Calculated properties

Calculations on a P interstitial in tetragonal dititanium nitride in P4₂/mnm, no. 136 (kick-out configuration with P on the N site, in equilibrium with 1 bar P2, provided no compound precipitates) with r²SCAN+rVV10 on rescaled r²SCAN geometries (remark: not checked against measurements; the lowest interstitial has a host atom off its site, which may take a high barrier to reach; in the undisturbed crystal it would dissolve less, bind to vacancies more strongly and perhaps move faster) yield a log10 of the solubility in P atoms per host atom (800 °C) of -2.4.
Calculations on a P interstitial in cubic trinickel aluminide in Pm3̄m, no. 221 (P2 partial pressure of 1 bar, provided no compound precipitates) with RPBE on rescaled r²SCAN geometries (remark: not checked against measurements; run without spin, though r2SCAN would give the crystal moments) yield a log10 of the solubility in P atoms per host atom (400 °C) of -2.9 and a log10 of the solubility in P atoms per host atom (800 °C) of -3.9.
With r²SCAN+rVV10 on rescaled r²SCAN geometries, we obtain for a P interstitial in cubic platinum dialuminide in Fm3̄m, no. 225 (kick-out configuration with P on the Pt site, in equilibrium with 1 bar PH₃ and 1 bar H₂, provided no compound precipitates) (remark: not checked against measurements; the lowest interstitial has a host atom off its site, which may take a high barrier to reach; in the undisturbed crystal it would dissolve less, bind to vacancies much more strongly and perhaps move faster; beyond the dilute limit, so only a formal value) a log10 of the solubility in P atoms per host atom (100 °C) of 5.0, a log10 of the solubility in P atoms per host atom (400 °C) of 3.4 and a log10 of the solubility in P atoms per host atom (800 °C) of 2.9.
With PBEsol on rescaled r²SCAN geometries, we obtain for a P interstitial in cubic hafnium(III) nitride in Fm3̄m, no. 225 (kick-out configuration with P on the N site, in equilibrium with 1 bar P2, provided no compound precipitates) (remark: not checked against measurements; the small cell strains the interstitial, raising its energy) a log10 of the solubility in P atoms per host atom (100 °C) of -75.7, a log10 of the solubility in P atoms per host atom (400 °C) of -44.0 and a log10 of the solubility in P atoms per host atom (800 °C) of -29.3.